PBEsol + Kubo-Greenwood run on Cu (space group Fm-3m), randomly placed Ar atoms on Cu sites, 5.8 per 100 lattice sites, atoms at rest, averaged over directions (remark: the lattice partly rebuilt itself on relaxing; a cell changed shape, which a film might not allow) finished: residual resistivity = 31.1 μΩ cm, residual resistivity per defect concentration = 5.4 μΩ cm per % of sites
PBEsol + Kubo-Greenwood run on amorphous Rh65Ti35, melt-quenched, atoms at rest (remark: the same calculation in r2SCAN missed its lab check on glasses; one sample is partly crystalline; a learned potential made the glass) finished: residual resistivity = 164 μΩ cm
r2SCAN + Kubo-Greenwood on PBEsol geometries run on elemental rhodium (space group No. 225), random substitution of rhodium by arsenic, 2.9 defects per 100 lattice sites, static lattice, directionally averaged finished: residual resistivity = 11.2 μΩ cm, residual resistivity per defect concentration = 3.9 μΩ cm per % of sites
r2SCAN + Kubo-Greenwood on PBEsol geometries run on iridium (space group No. 225), random substitution of iridium by silver, 2.9 defects per 100 lattice sites, static lattice, directionally averaged finished: residual resistivity = 9.5 μΩ cm, residual resistivity per defect concentration = 3.3 μΩ cm per % of sites
LDA + Kubo-Greenwood on PBEsol geometries run on titanium trialuminide (space group No. 139), site-exchange disorder, D0_22, long-range order 0.50, with 1 meaning perfectly ordered and 0 a random alloy, collinear ferromagnetic start, atoms at rest, averaged over directions, parallel-resistor combination of the two spin channels (remark: not checked against measurements; spin mixing could raise it; a cell changed shape, which a film might not allow; relaxed without spin) finished: residual resistivity = 145 μΩ cm
PBEsol + Kubo-Greenwood run on amorphous Al2La, melt-quenched, atoms at rest (remark: the same calculation in r2SCAN missed its lab check on glasses; a learned potential made the glass) finished: residual resistivity = 161 μΩ cm
LDA + Kubo-Greenwood on PBEsol geometries run on Ta (space group Im-3m), randomly placed Zn atoms on Ta sites, 12.0 per 100 lattice sites, atoms at rest, averaged over directions finished: residual resistivity = 55.6 μΩ cm, residual resistivity per defect concentration = 4.6 μΩ cm per % of sites
LDA + Kubo-Greenwood on PBEsol geometries run on RuAl (space group Pm-3m), randomly placed Ti atoms on Al sites, 2.8 per 100 lattice sites, or 6% of the Al sites, atoms at rest, averaged over directions finished: residual resistivity = 9.4 μΩ cm, residual resistivity per defect concentration = 3.3 μΩ cm per % of sites